Simulation summary

r2SCAN meta-GGA run on NbIr8 [I4/mmm] finished: V_zz at the Nb nucleus = -0.81 ×10²¹ V/m², Nb-site field-gradient asymmetry parameter = 0.00, magnitude of e²qQ/h at the Nb site = 6.25 MHz, highest-frequency Nb NQR line = 1.04 MHz
r2SCAN meta-GGA run on Zr3Cr2Mn7 [R-3m] finished: μ_0M_s = 0.40 T, spin polarization P at the Fermi energy = 7 %
r²SCAN+rVV10 run on C4H14N2O7S2Zn [P-1] finished: V_zz at the Zn nucleus = 2.17 ×10²¹ V/m², Zn-site field-gradient asymmetry parameter = 0.50, magnitude of e²qQ/h at the Zn site = 6.40 MHz, highest-frequency Zn NQR line = 1.84 MHz
r2SCAN meta-GGA run on Y2ScRu2 [Immm] finished: worst-axis ρ_0λ = 20.0 ×10⁻¹⁶ Ω m²
r²SCAN+U run on Bi2MnIrO8 [Cmmm] finished: largest magnetic moment from the spin density integrated over an atomic sphere = 3.52 μB
r2SCAN meta-GGA run on FeIr5 [Amm2] (remark: metallic, and in good metals electrons carry most of the heat) finished: K/G = 2.24, speed of longitudinal sound waves = 5.11 km/s, transverse speed of sound = 2.70 km/s, mean acoustic wave velocity = 3.02 km/s, Debye temperature T_D = 373 K, minimum lattice thermal conductivity = 1.0 W/(m·K)
r²SCAN+SOC run on Ba3LaBiS6 [R-3c] finished: valence-band spin splitting Δ_v = 0.00 meV, valence-band spin-splitting coefficient α = 0.00 eV Å, energy separation of the spin-split conduction bands = 0.00 meV, CB spin-splitting coefficient α = 0.00 eV Å
r2SCAN meta-GGA run on Ca6Au5As [Immm] finished: imaginary part of the dielectric constant due to interband transitions at 0.5 eV = 62, imaginary part of the dielectric constant due to interband transitions at 0.75 eV = 31, imaginary part of the dielectric constant due to interband transitions at 1 eV = 18, imaginary part of the dielectric constant due to interband transitions at 1.25 eV = 18, imaginary part of the dielectric constant due to interband transitions at 1.5 eV = 16, imaginary part of the dielectric constant due to interband transitions at 2 eV = 11
r2SCAN meta-GGA run on Ca6IrZn [Amm2] finished: average QTAIM atomic volume of Ca = 22.5 Å^3, average QTAIM atomic volume of Ir = 57.5 Å^3, average QTAIM atomic volume of Zn = 61.1 Å^3
r2SCAN meta-GGA run on CuHgPO4 [C2/m] finished: b-axis hole effective mass = 1.7 mₑ, hole mass 4° off the a-axis = 7.1 mₑ, effective mass of holes at 4° to the ab-plane normal = 42 mₑ
r2SCAN meta-GGA run on SrNiIn [Pnma] finished: imaginary part of the dielectric constant due to interband transitions at 0.5 eV = 62, imaginary part of the dielectric constant due to interband transitions at 0.75 eV = 37, imaginary part of the dielectric constant due to interband transitions at 1 eV = 31, imaginary part of the dielectric constant due to interband transitions at 1.25 eV = 27, imaginary part of the dielectric constant due to interband transitions at 1.5 eV = 20, imaginary part of the dielectric constant due to interband transitions at 2 eV = 14
r²SCAN+rVV10 run on P2TeSe6 [R3] finished: electron effective mass m* = 1.80 mₑ